Calculations on the reaction Si2H6(g) → SiH3* + SiH3* (dissociative adsorption; the two halves go to neighbouring atoms of two dimers in one row) at whichever two nearby dimer atoms give the lowest path (bare Ge and bare Ge) on clean Si(001)-2×1, with its top layer of Ge (2.36 nm² cell) with transition-state theory on RPBE//r2SCAN+rVV10 (remark: r2SCAN+rVV10 missed its lab check on barriers; a lower path may exist) yield a decadic logarithm of the rate per available site in 1/s, from the gas phase over the barrier, at 1 Torr and 400 °C of -7.1, a decadic logarithm of the rate per available site in 1/s, from the gas phase over the barrier, at 1 Torr and 600 °C of -5.1, a decadic logarithm of the rate per available site in 1/s, from the gas phase over the barrier, at 1 Torr and 800 °C of -3.8 and a decadic logarithm of the rate per available site in 1/s, from the gas phase over the barrier, at 1 Torr and 1000 °C of -2.9. Calculations on Ru (elemental ruthenium) [No. 194] (in tension along [0001], other stresses relaxed) with RPBE yield a true tensile stress at 1% strain of 5.15 GPa, a true tensile stress at 2.5% strain of 12.4 GPa and a true tensile stress at 5% strain of 23.0 GPa. With DFT (r2SCAN), we obtain for HfO2 (hafnium(IV) oxide) [No. 14] (baddeleyite structure, axes a < b < c, β = 100°, in compression along [100], other stresses relaxed) a transverse strain along [010] at 12% compressive strain of 4.3 % and a transverse strain along [010] at 14% compressive strain of 4.9 %. Calculations on anyuiite (Pb2Au) (r2SCAN structure) with hybrid DFT (HSE06) yield a ρ₀λ product along a (constant mean free path approximation) of 14.2 ×10⁻¹⁶ Ω m², a ρ₀λ product along c (constant mean free path approximation) of 17.2 ×10⁻¹⁶ Ω m² and a constant-mean-free-path ρλ (harmonic mean over the three principal axes) of 15.1 ×10⁻¹⁶ Ω m². With DFT (r2SCAN), we obtain for an O atom (bonded to 1 In and 2 Zn; to 2 In and 2 Zn without the defect; 1.92 Å from the defect) at an O vacancy holding one H (charge +1; as H on metal; the missing O was bonded to 1 In, 1 Ga and 1 Zn; nearest metals In at 2.1 Å, Zn at 2.4 Å, Ga at 3.3 Å, In at 3.5 Å and Zn at 3.7 Å) in InGaZnO4 in a low-density amorphous state at 5.24 g/cm³ (remark: such values missed their lab check; a learned potential made the glass; includes a lasting rearrangement of the glass; the sign means little, as η is near 1) a C_Q(¹⁷O) of 5.59 MHz and a ηQ of 0.98. With PBE0-D3(BJ), we obtain for the gas-phase reaction TeH(SiH3) → TeH + SiH3 a Te-L bond length in the reactant (L = leaving ligand, bound through Si) of 2.495 angstrom, a total Wiberg-Mayer bond order to the dissociating ligand of 1.04, a relaxed force constant of the dissociating bond of 167 N/m, a Bader charge of the leaving ligand in the reactant of 0.45 e and an electronic dissociation energy with fragments kept at their geometries in the reactant of 292 kJ mol⁻¹. With r2SCAN ΔSCF on r2SCAN+rVV10 geometries, we obtain for an F atom (bonded to W) of intact adsorbed WF6 on hydroxylated α-Al2O3(0001) surface with 15.3 bridging OH groups per nm² (coverage 0.73 per nm²) (remark: not checked against measurements; a bond of the surface opens; less sure, as electrons probably drifted into a level that the hole pulls down) a F 1s BE shift (reference: F attached to W in WF6 vapor) of -3.40 eV and a core-hole screening part of the F 1s CLS relative to F bonded to W in an isolated WF6 molecule of -1.30 eV. Calculations on wurtzite-type AlN with erbium substituted on 50% of the cation sites (stress-free, one quasi-random Al24Er24N48 cell, single domain) with DFT-PBEsol (remark: not checked against measurements) yield an e33 of 2.74 C/m2, an e31 of -0.70 C/m2, an e15 of -0.22 C/m2 and a substrate-clamped piezoelectric coefficient (e31,f) of -2.71 C/m2. With DD-PBE0 on HSE06 geometries, we obtain for B on the Si site (B_Si) in low quartz (silicon(IV) oxide) (charge 0, spin 1/2, about C1 symmetry, nucleus: Si with 4 O at 1.61 to 1.62 Å, 3.54 Å from the atom with the most spin) (remark: the isotropic part lacks core polarization) a Si-29 contact hyperfine constant of 1.54 MHz and a ²⁹Si dipolar hyperfine coupling T (A∥ = a_iso + 2T) of -0.39 MHz. Calculations on the gas-phase reaction Sn(NMe2)2 → SnH(NMe2) + MeN=CH2 with transition-state theory on ωB97M(2)//PBE0-D3(BJ) (remark: not checked against measurements) yield a decadic logarithm of k∞ in s⁻¹ at a temperature of 200 °C of -2.7, a decadic logarithm of k∞ in s⁻¹ at a temperature of 300 °C of 0.1 and a decadic logarithm of k∞ in s⁻¹ at a temperature of 400 °C of 2.1. With RPBE//rev-vdW-DF2, we obtain for atomic H adsorbed on Al/Ni-terminated NiAl(110) precovered with 4.3 CN per nm² (0.94 nm² cell) (remark: the same calculation in rev-vdW-DF2 missed its lab check on clean surfaces; the search may have missed a lower arrangement of the layer) a reaction energy of formation from gaseous H2 of -0.10 eV and a coverage-induced change in adsorption energy from the clean surface (positive if weaker) of 0.07 eV. Calculations on the gas-phase dissociation EtCpH → C6H7 (SMILES [CH2]C1=CC=CC1) + CH3 (parent molecule: 1-ethylcyclopentadiene) with CCSD(T)//ωB97X-D3(BJ) (remark: not checked against measurements) yield a BDE(0 K) of 2.97 eV. Calculations on cyclo[C(CH2CH3)(SiH3)CHCHCHCH]* → EtCp* + SiH3* on Si-terminated CoSi2(111) with r2SCAN+rVV10//rev-vdW-DF2 (remark: the same calculation in rev-vdW-DF2 missed its lab check) yield a forward activation barrier from the adsorbed reactant of 0.69 eV and a transition-state energy relative to the gas-phase reactant of 0.06 eV. Calculations on the reaction C6H6 → C6H5* + H* (by C-H scission, on the surface's metal atoms) on clean (100) surface of TiN (1.16 nm² cell) with optB88-vdW//r2SCAN+rVV10 (remark: r2SCAN+rVV10 missed its lab check on barriers; its electronic state is in doubt) yield a transition-state energy relative to the adsorbed state of 1.93 eV and an apparent activation energy relative to the separated reactants of 1.15 eV. Calculations on F on the O site (F_O) in monoclinic gallium sesquioxide (threefold (two octahedral Ga neighbors) O site, charge +1) with DFT (r2SCAN) yield a distance between F and its nearest Ga neighbour of 1.94 angstrom, a F–Ga stretching force constant for the nearest Ga atom of 5.7 eV/Å², a 2nd to 3rd shortest F–Ga interatomic distance of 2.18 angstrom and a k_stretch(F–Ga) for the 2nd–3rd closest Ga atoms to F of -0.6 eV/Å². With r2SCAN+rVV10, we obtain for the band of the Si-O stretch of O bonded to Ge and Si (mixed with the Ge-O stretch of O bonded to Ge and Si; one mode per cell) at the reacting site after the step O-H* + SiMe3(NMe2) → O-SiMe3* + HNMe2 on OH/H-terminated Ge(100)-(2×1) (one of each per dimer, all OH on the same side of the dimer row) (1.3 nm² cell) (remark: the product may have lower forms) a harmonic frequency ω of 902 cm⁻¹ and a harmonic frequency ω of the deuterated analog (D for H) of 901 cm⁻¹.